At the r2SCAN with HSE06 band edges level, As on O's site in cubic Y2O3 in Ia-3 (remark: an unsure finite-size correction; the host's gap may be too narrow; this method missed its lab check) shows a transition level (+5/+3) above Ev of 1.82 eV, a transition level (+5/+3) below Ec of 3.83 eV, a transition level (+3/+1) above Ev of 2.02 eV and a transition level (+3/+1) below Ec of 3.63 eV.
According to DFT-HSE06, an interstitial Zr atom (Zr_i) in cubic BN (in the lowest-energy configuration along its migration path) (remark: not checked against measurements) has a lowest principal value of the force dipole tensor at defect charge q = +2, Fermi level at the top of the valence band (positive when it dilates the crystal) of 50.3 eV, an intermediate principal value of the elastic dipole tensor (positive = expansive) for charge state +2, Fermi level at the VBM of 62.2 eV and an elastic dipole tensor, max. principal value (q = +2, EF at VBM, > 0 for expansion) of 90.0 eV.
According to DFT-r2SCAN, the P-H pair (P_Se–H_i) in 2H-Se2W (2H polytype, at the measured lattice, charge 0, C3v symmetry, local vibrational mode: the 4th highest of 4, 2-fold degenerate) has a fractional contribution of the defect's phosphorus atom to the kinetic energy of the mode of 0.81, a fractional contribution of the defect's hydrogen atom to the kinetic energy of the mode of 0.05, a fraction of the mode's kinetic energy on a W atom 2.38 Å from the defect's P atom (largest fraction among 3 such atoms) of 0.05, a mode KE fraction on one W at 2.38 Å from defect P (2nd highest of 3 values) of 0.04 and a 3rd largest fractional contribution to the mode kinetic energy among the 3 W neighbors 2.38 Å away from the P of the defect of 0.04.
According to HSE06 at r2SCAN's lattice, interstitial H next to interstitial O in HfZrO4 in Pc (polar orthorhombic phase, Hf and Zr in alternate (001) planes, charge +1, at a 3-fold site of O, C1 symmetry, local vibrational mode: the highest of 4, mainly a stretch of O-H) has a mode frequency (harmonic) of 3704 cm^-1.
According to transition-state theory on r2SCAN+rVV10, a lone O2 molecule on substrate-free graphene with a C6 ring vacancy whose 6 perimeter carbon sites are occupied by nitrogen (remark: not checked against measurements; rough, by a factor of ten or more; no tunnelling) has a log10 of the permeation rate per pore in s⁻¹ from the gas at 1 bar and 25 °C of 3.6, a decadic logarithm of the pre-exponential factor for sheet penetration (s⁻¹ per opening, free-gas reference at 1 bar, 25 °C) of 4.3, a log10 of the permeation rate per pore in s⁻¹ from the gas at 1 bar and 400 °C of 4.6 and a decadic logarithm of the pre-exponential factor for sheet penetration (s⁻¹ per opening, free-gas reference at 1 bar, 400 °C) of 4.9.
According to HISS, hydrogen interstitial near the heterointerface of an amorphous HfO2 film on amorphous Al2O3 (4.6 Å from interface 2 in a-Al2O3, bonded to 1 O for q = +1 and to 2 Al for q = -1) (remark: one site in one model; a metastable level in HSE06; the same calculation in HSE06 missed its lab check) has an ε(+1/0) − E_VBM, a-HfO2 of 5.94 eV and an ε(0/-1) − E_VBM, a-HfO2 of 2.75 eV.
According to scalar-relativistic MP2, an isolated neutral Sn–Sb atom pair (lowest-energy electronic solution found, vs. two non-interacting atoms) (remark: not checked against measurements) has an energy relative to the separated atoms at R = 1.5 Å of 32.73 eV, an energy relative to the separated atoms at R = 1.6 Å of 21.01 eV, an energy relative to the separated atoms at R = 1.8 Å of 7.679 eV, an energy relative to the separated atoms at R = 2 Å of 1.533 eV, an energy relative to the separated atoms at R = 2.2 Å of -1.088 eV and an energy relative to the separated atoms at R = 2.4 Å of -1.990 eV.
According to ωB97M-V//ωB97X-D3(BJ), gaseous RhCp2 (name: bis(cyclopentadienyl)rhodium) has a proportion of Rh 4d character in the extra electron's orbital in the optimised anion structure of 53 %, a proportion of C 2p character in the extra electron's orbital in the optimised anion structure of 46 % and an rms radius of the added electron's orbital at the anion equilibrium geometry of 2.1 Å.